DFT results

[ωB97M-V/SMD//B3LYP-D4] first intermediate in the aqueous cleavage of the Si-N bond of Si(CH3)(NH2)2-NHSiH3 (a cluster model of SiCN) by HF with HCl, 3 further explicit waters, etchant at 1 mol/L, its parts already together, associative path; at this point: adduct: Si–N(leaving group) Wiberg bond index = 0.83, IAO atomic charge at the Si centre = 1.73 e, leaving-nitrogen IAO charge = -1.16 e, WBI(Si–F, new bond) = 0.47
[ωB97M-V/SMD//B3LYP-D4] second intermediate in the aqueous cleavage of the Si-N bond of Si(NH2)2(OH)-N(SiH3)2 (a cluster model of silicon nitride) by HF with H3PO4, 3 further explicit waters, etchant at 1 mol/L, its parts already together, associative path; at this point: adduct: Si–N(leaving group) Wiberg bond index = 0.69, IAO atomic charge at the Si centre = 1.79 e, leaving-nitrogen IAO charge = -1.34 e
[ωB97M-V/SMD//B3LYP-D4] first transition state in the aqueous cleavage of the Si-N bond of Si(SiH3)2(NH2)-NHSiH3 (a cluster model of silicon-rich nitride) by F⁻, 3 further explicit waters, etchant at 1 mol/L, associative path; at this point: Si-F forms: Si–N(leaving group) Wiberg bond index = 0.79, IAO atomic charge at the Si centre = 1.02 e, leaving-nitrogen IAO charge = -1.16 e, forming-bond Si–F Wiberg index = 0.18
[ωB97M-V/SMD//B3LYP-D4] 2nd intermediate in Si-N cleavage with H2F3⁻(aq) as the etching species and the Si(CH3)(NH2)2-NHSiH3 cluster standing in for SiCN, 3 further explicit waters, etchant at 1 mol/L, associative path; at this point: adduct: Si–N(leaving group) Wiberg bond index = 0.80, IAO atomic charge at the Si centre = 1.72 e, leaving-nitrogen IAO charge = -1.16 e, WBI(Si–F, new bond) = 0.47
[ωB97M-V/SMD//B3LYP-D4] second reaction intermediate for cleavage of the Si–N bond in Si(OH)3-NHSiH3 (silicon nitride cluster model) by OH⁻ in aqueous solution, 4 further explicit waters, etchant at 1 mol/L, associative path; at this point: adduct: Si–N(leaving group) Wiberg bond index = 0.37, IAO atomic charge at the Si centre = 1.85 e, leaving-nitrogen IAO charge = -0.94 e
[ωB97M-V/SMD//B3LYP-D4] the fourth transition state in the aqueous cleavage of the Si-N bond of SiF3-N(SiH3)2 (a cluster model of silicon nitride) by F⁻, 1 further explicit water, etchant at 1 mol/L, associative path; at this point: Si-N breaks: Si–N(leaving group) Wiberg bond index = 0.15, IAO atomic charge at the Si centre = 2.00 e, leaving-nitrogen IAO charge = -1.14 e
[ωB97M-V/SMD//B3LYP-D4] third transition state in the aqueous cleavage of the Si-N bond of SiF2-NH in the ring SiF2NH(SiH2NH)2 (a cluster model of silicon nitride) by water (helped by H3PO4), 3 further explicit waters, etchant at 1 mol/L, associative path; at this point: Si-O forms: Si–N(leaving group) Wiberg bond index = 0.72, IAO atomic charge at the Si centre = 1.90 e, leaving-nitrogen IAO charge = -1.19 e, forming-bond Si–O Wiberg index = 0.06
[ωB97M-V/SMD//B3LYP-D4] the second transition state in the aqueous cleavage of the Si-N bond of Si(OH)-NH at a corner of the cage Si4(NH)6, whose other corners bear H (a cluster model of silicon nitride) by F⁻, 3 further explicit waters, etchant at 1 mol/L, associative path; at this point: Si-N breaks and 2 H transfers: Si–N(leaving group) Wiberg bond index = 0.46, IAO atomic charge at the Si centre = 1.77 e, leaving-nitrogen IAO charge = -1.07 e
[ωB97M-V/SMD//B3LYP-D4] third transition state in the aqueous cleavage of the Si-N bond of SiCl(OH)2-NHSiH3 (a cluster model of nitride with leftover Cl) by H2PO4⁻, 3 further explicit waters, etchant at 1 mol/L, associative path; at this point: Si-N breaks: Si–N(leaving group) Wiberg bond index = 0.14, IAO atomic charge at the Si centre = 1.77 e, leaving-nitrogen IAO charge = -1.00 e
[ωB97M-V/SMD//B3LYP-D4] third intermediate in the aqueous cleavage of the Si-N bond of SiF-NH at a corner of the cage Si4(NH)6, whose other corners bear H (a cluster model of silicon nitride) by F⁻, 3 further explicit waters, etchant at 1 mol/L, associative path; at this point: adduct: Si–N(leaving group) Wiberg bond index = 0.41, IAO atomic charge at the Si centre = 1.85 e, leaving-nitrogen IAO charge = -0.98 e
[ωB97M-V/SMD//B3LYP-D4] sixth transition state in the aqueous cleavage of the Si-N bond of Si(NH2)2F-N(SiH3)2 (a cluster model of silicon nitride) by H3PO4 with H3O⁺, 3 further explicit waters, etchant at 1 mol/L, its parts already together, associative path; at this point: Si-N breaks: Si–N(leaving group) Wiberg bond index = 0.12, IAO atomic charge at the Si centre = 1.88 e, leaving-nitrogen IAO charge = -1.16 e
[ωB97M-V/SMD//B3LYP-D4] second intermediate in the aqueous cleavage of the Si-N bond of SiF3-N(SiH3)2 (a cluster model of silicon nitride) by H2O2 (keeping its O-O bond), 3 further explicit waters, etchant at 1 mol/L, associative path; at this point: adduct: Si–N(leaving group) Wiberg bond index = 0.73, IAO atomic charge at the Si centre = 1.96 e, leaving-nitrogen IAO charge = -1.33 e, WBI(Si–O, new bond) = 0.66